DFT results

formula, case, functional, remark, result
CH3CH(CH3)OH(ad) on a Rh(111) slab preloaded with 1.9 C5H4Et groups per nm², in-plane cell area 1.57 nm², rev-vdW-DF2, -, longest C-C bond length within the adsorbate 1.52 Å; C-O bond length within the adsorbate 1.45 Å
Cu(CF3C(O)CC(CF3)O) adsorbed on Al/Cu-terminated θ-CuAl2(101), -, rev-vdW-DF2, -, longest C-C bond length within the adsorbate 1.53 Å; Cu-O bond length within the adsorbate 2.10 Å; longest C-F bond length within the adsorbate 1.37 Å
Mo(CH2CHCH2)Cp(CO)2 adsorbed on Mo(321) precovered with 10.8 H per nm², in-plane cell area 1.67 nm², rev-vdW-DF2, "an adsorbate's ring lies on the surface, and has nearly left its metal", longest C-C bond length within the adsorbate 1.48 Å; longest C-O bond length within the adsorbate 1.30 Å
Co(acac)3 adsorbed on Co/Si-terminated CoSi(100) precovered with 1.3 acac per nm², "1.56 nm² cell, acac: acetylacetonate", rev-vdW-DF2, -, longest C-C bond length within the adsorbate 1.51 Å; longest Co-O bond length within the adsorbate 1.89 Å; C-O bond length within the adsorbate 1.28 Å
Ru(CH3C(O)CHC(CH2)O)(acac)(CO)2 adsorbed on Al/Ru-terminated RuAl(110), acac: acetylacetonate, rev-vdW-DF2, -, longest C-C bond length within the adsorbate 1.52 Å; longest Ru-O bond length within the adsorbate 2.19 Å; longest C-O bond length within the adsorbate 1.42 Å; longest Ru-C bond length within the adsorbate 2.00 Å
CoCp(CO)2 adsorbed on Si-terminated CoSi2(111) precovered with 5.4 CH3 per nm², 1.49 nm² cell, rev-vdW-DF2, the surface itself rearranges, longest C-C bond length within the adsorbate 1.52 Å; longest C-O bond length within the adsorbate 1.29 Å